HSEsol gives the (110) surface of SrBiO2Br (P21/m) (10.8 Å film) a calculated smallest direct gap of 4.306 eV.
HSE06+D3 gives Hf3Zr2SSe9 (Cm) a calculated smallest direct gap of 1.301 eV.
HSE06 hybrid DFT predicts that the (11-20) surface of rhombohedral Ga5N2As2Sb (R3m, rhombohedral) (5.6 Å film) has a calculated smallest direct gap of 1.126 eV.
r²SCAN+SOC predicts that the (010) surface of AgGeSiP3 (Cm) (7.5 Å film) has a calculated smallest direct gap of 0.512 eV.
HSE12s gives the (11-20) surface of trigonal BeZn2Se2Te (P3m1, trigonal) (4.0 Å film) a calculated smallest direct gap of 3.676 eV.
HSE06@PBE predicts that the (100) surface of tetragonal MgZn2S3 (I-4m2, tetragonal) (7.7 Å film) has a calculated smallest direct gap of 3.860 eV.
HLE17 gives the (001) surface of orthorhombic BaAg2GeS4 (I222, orthorhombic) (8.0 Å film) a calculated smallest direct gap of 2.492 eV.
r2SCAN meta-GGA predicts that the (001) surface of YCuS2 (P212121) (6.2 Å film) has a calculated smallest direct gap of 1.906 eV.
HSEsol predicts that the (001) surface of RhAsTe (P213) (12.3 Å film) has a calculated smallest direct gap of 0.590 eV.
HSE06 hybrid DFT predicts that Rh2O3(II)-type gallium sesquioxide has a calculated smallest direct gap of 4.485 eV. Experiment gives Ga2O3 (β, monoclinic, C2/m) a smallest direct gap of 4.76 eV.
r²SCAN+rVV10 gives BeZn2Te3 (Imm2) a calculated smallest direct gap of 2.334 eV.
HSE06 hybrid DFT predicts that the (11-20) surface of Ba2AuCuAs2 (P-6m2) (8.8 Å film) has a calculated smallest direct gap of 1.026 eV.
r²SCAN+D4 gives a two-dimensional (2D) nanosheet of monoclinic InSbS (C2/m, monoclinic) (2 layers) a calculated smallest direct gap of 1.825 eV.
DFT (PBEsol) gives rhombohedral Al2B2P3Sb (R3m, rhombohedral) a calculated smallest direct gap of 0.719 eV.
HSE06 hybrid DFT gives the (100) surface of Tl2ZnSiTe4 (I-42m) (8.3 Å film) a calculated smallest direct gap of 1.451 eV.
DFT (PBEsol) gives a (001) thin film of ZnWO4 (zinc tungsten oxide) (about 8 Å thick ({101} on the underlying tetragonal axes), with Se for the outermost O) (remark: doubtful: the gap is so narrow that the bands may be crossed or inverted) a calculated smallest direct gap of 0.403 eV.
HSE06@PBE predicts that the (100) surface of matlockite-type BaFI (P4/nmm) (9.2 Å film) has a calculated smallest direct gap of 4.578 eV.
HSE06 hybrid DFT predicts that CsLi2Sb (Pmmn) has a calculated smallest direct gap of 1.403 eV.
HISS predicts that the (010) surface of monoclinic Mg2CdZnO4 (Cm, monoclinic) (8.3 Å film) has a calculated smallest direct gap of 3.911 eV.
HSE03 predicts that the (110) surface of tetragonal Be2SeTe (I-42d, tetragonal) (5.7 Å film) has a calculated smallest direct gap of 2.076 eV.
r2SCAN meta-GGA predicts that orthorhombic Rb2Pd3S4 (Fddd, orthorhombic) has a calculated smallest direct gap of 1.579 eV.
HISS predicts that the (110) surface of B1 strontium monosulfide (4.2 Å film) has a calculated smallest direct gap of 3.934 eV. Experiment gives bulk SrS (NaCl structure, Fm-3m) a smallest direct gap of 4.83 eV (2 K, at X).
r2SCAN meta-GGA predicts that the (010) surface of ZnBi2F8 (C2/m) (11.0 Å film) has a calculated smallest direct gap of 4.883 eV.
r2SCAN meta-GGA gives BaAg2SiSe2Te2 (C2) a calculated smallest direct gap of 0.648 eV.
HSE06 hybrid DFT gives the (101) surface of tetragonal AcZnAsO (P4/nmm, tetragonal) (11.3 Å film) a calculated smallest direct gap of 1.556 eV.
rVV10 gives a sheet of P2WO8 (P-3m1) (1 layer) a calculated smallest direct gap of 1.665 eV.
HSE06 hybrid DFT predicts that the (11-20) surface of In4P3As (P3m1) (6.3 Å film) has a calculated smallest direct gap of 1.903 eV.
HSE12s gives the (100) surface of tetragonal CsMgBi (P4/nmm, tetragonal) (7.5 Å film) a calculated smallest direct gap of 0.934 eV.
HSE06+D3 gives monoclinic Al2Te5 (C2/m, monoclinic) a calculated smallest direct gap of 1.919 eV.
WC predicts that the (11-20) surface of rhombohedral Ba2AuP (R-3m, rhombohedral) (13.9 Å film) has a calculated smallest direct gap of 0.576 eV.
HSE06 hybrid DFT gives the (001) surface of BiRhO3 (Pnma) (5.3 Å film) a calculated smallest direct gap of 1.776 eV.
DFT-LDA gives monoclinic PbSnS2 (P21/c, monoclinic) a calculated smallest direct gap of 1.034 eV.